DFT results

DFT-PBE run on (100) YSc2In2N5 surface in C2/m, 9.5 Å film finished: work function = 5.0 eV
DFT-PBEsol run on PdCdO3 in Cc finished: lowest optical phonon at the zone centre (negative if imaginary) = 49.04 cm⁻¹
DFT-PBE run on IrPt4 in I4/m, (001) surface, 7.9 Å film finished: mean distance to the nearest neighbour = 2.710 Å, distance between the film's outermost nuclei = 5.830 Å, shortest distance between two atoms = 2.683 Å
MACE-MPA-0+D3(BJ) (machine-learned potential) run on 1T-HfS2 in P-3m1, sheet, 2 layers finished: cleavage energy = 0.4 J/m2